PBE0 gives monoclinic BF₂ in P2₁/c (under 2 GPa pressure) a calculated minimum vertical band gap of 7.577 eV.